Calculated properties

hexagonal Nb<sub>6</sub>FeAs<sub>2</sub> (P-62m, No. 189); r²SCAN; electrons per atom (filled shells, As 4p) 3.5; band centre from the Fermi level (filled shells, As 4p) -4.92 eV
orthorhombic RbAuO<sub>2</sub> (Cmcm, No. 63); r²SCAN; electrons per atom (filled shells, Rb 4p) 6.0; band centre from the valence band top (filled shells, Rb 4p) -10.01 eV; electrons per atom (filled shells, Au 5d) 8.8; band centre from the valence band top (filled shells, Au 5d) -4.13 eV; electrons per atom (filled shells, O 2p) 5.0; band centre from the valence band top (filled shells, O 2p) -2.88 eV
hexagonal CaNi<sub>2</sub>In<sub>9</sub> (P6/mmm, No. 191); r²SCAN; electrons per atom (filled shells, Ni 3d) 8.9; band centre from the Fermi level (filled shells, Ni 3d) -2.23 eV; electrons per atom (filled shells, In 5s) 1.2; band centre from the Fermi level (filled shells, In 5s) -5.71 eV; electrons per atom (filled shells, In 5p) 2.1; band centre from the Fermi level (filled shells, In 5p) -3.72 eV
C15 ZrV<sub>2</sub>; r²SCAN; electrons per atom (filled shells, Zr 4d) 3.2; band centre from the Fermi level (filled shells, Zr 4d) -1.21 eV; electrons per atom (filled shells, V 3d) 3.9; band centre from the Fermi level (filled shells, V 3d) -1.10 eV
BaCuCrF7 (Cc); r2SCAN+U; electrons per atom (filled shells, F 2p) 5.7; band centre from the valence band top (filled shells, F 2p) -3.39 eV
hexagonal K<sub>3</sub>Li<sub>2</sub>Ba<sub>3</sub>Al<sub>4</sub>O<sub>2</sub>(BO<sub>3</sub>)<sub>6</sub>F (P-62c, No. 190); r²SCAN; electrons per atom (filled shells, K 3p) 6.0; band centre from the valence band top (filled shells, K 3p) -11.88 eV; electrons per atom (filled shells, Ba 5p) 5.9; band centre from the valence band top (filled shells, Ba 5p) -10.23 eV; electrons per atom (filled shells, Al 3p) 0.8; band centre from the valence band top (filled shells, Al 3p) -3.84 eV
Pd9CuSn2 (P4/mmm); r²SCAN; electrons per atom (filled shells, Sn 5p) 2.4; band centre from the Fermi level (filled shells, Sn 5p) -4.24 eV
GdBO3 (C2/c); r²SCAN; electrons per atom (filled shells, Gd 5d) 1.1; band centre from the valence band top (filled shells, Gd 5d) -2.67 eV; electrons per atom (filled shells, Gd 4f) 7.1; band centre from the valence band top (filled shells, Gd 4f) -2.13 eV; electrons per atom (filled shells, B 2p) 1.0; band centre from the valence band top (filled shells, B 2p) -5.10 eV
tetragonal Nb<sub>2</sub>Ni<sub>2</sub>Pt (P4/mbm, No. 127); r²SCAN; electrons per atom (filled shells, Nb 4d) 4.3; band centre from the Fermi level (filled shells, Nb 4d) -2.97 eV; electrons per atom (filled shells, Ni 3d) 8.7; band centre from the Fermi level (filled shells, Ni 3d) -2.76 eV; electrons per atom (filled shells, Pt 5d) 8.9; band centre from the Fermi level (filled shells, Pt 5d) -4.06 eV
GdRuGe (Pnma); r²SCAN; electrons per atom (filled shells, Gd 5d) 2.2; band centre from the Fermi level (filled shells, Gd 5d) -2.36 eV; electrons per atom (filled shells, Gd 4f) 7.1; band centre from the Fermi level (filled shells, Gd 4f) -4.86 eV; electrons per atom (filled shells, Ru 4d) 7.4; band centre from the Fermi level (filled shells, Ru 4d) -2.07 eV
monoclinic Ba<sub>2</sub>In<sub>2</sub>Sb<sub>3</sub> (C2/m, No. 12); r2SCAN+rVV10; electrons per atom (filled shells, Ba 5p) 6.0; band centre from the Fermi level (filled shells, Ba 5p) -14.04 eV; electrons per atom (filled shells, In 5s) 1.3; band centre from the Fermi level (filled shells, In 5s) -5.53 eV; electrons per atom (filled shells, In 5p) 1.9; electrons per atom (filled shells, Sb 5s) 1.7
MnScO3 (P63cm); r2SCAN+U; electrons per atom (filled shells, Mn 3d) 4.9; band centre from the valence band top (filled shells, Mn 3d) -3.33 eV; electrons per atom (filled shells, Sc 3d) 1.1; band centre from the valence band top (filled shells, Sc 3d) -3.42 eV; electrons per atom (filled shells, O 2p) 5.0; band centre from the valence band top (filled shells, O 2p) -3.20 eV
orthorhombic Ba<sub>2</sub>Co<sub>3</sub>N<sub>2</sub> (Cmce, No. 64); r²SCAN; electrons per atom (filled shells, Ba 5p) 6.0; band centre from the valence band top (filled shells, Ba 5p) -13.63 eV; electrons per atom (filled shells, Co 3d) 7.7; band centre from the valence band top (filled shells, Co 3d) -2.16 eV; electrons per atom (filled shells, N 2p) 4.4; band centre from the valence band top (filled shells, N 2p) -4.58 eV
monoclinic Ba<sub>4</sub>RhAg (C2/c, No. 15); r2SCAN+rVV10; electrons per atom (filled shells, Ba 5p) 6.0; band centre from the Fermi level (filled shells, Ba 5p) -14.24 eV; electrons per atom (filled shells, Rh 4d) 9.1; band centre from the Fermi level (filled shells, Rh 4d) -1.97 eV; electrons per atom (filled shells, Ag 4d) 9.9; band centre from the Fermi level (filled shells, Ag 4d) -5.01 eV
Ag3MnCr8S16 (R3m); r²SCAN; electrons per atom (filled shells, S 3p) 4.7; band centre from the Fermi level (filled shells, S 3p) -3.14 eV
rhombohedral RaGa<sub>2</sub>Sb<sub>2</sub>O<sub>7</sub> (R32, No. 155); r²SCAN; electrons per atom (filled shells, Sb 5p) 1.6; band centre from the valence band top (filled shells, Sb 5p) -2.90 eV; electrons per atom (filled shells, O 2p) 5.0; band centre from the valence band top (filled shells, O 2p) -2.33 eV